Computed values

We ran r²SCAN on the complex formed by an Y-on-Zr substitution and a La-on-Zr substitution in baddeleyite (zirconia) (charge state 0) (remark: such values missed their lab check, which had only other elements) and found that its initial-state Zr 3d binding-energy shift from the perfect crystal (one atom 3.0 Å from the defect's centre) is -0.10 eV and its initial-state Zr 3d binding-energy shift from the perfect crystal (one atom 4.7 Å from the defect's centre) is 0.25 eV.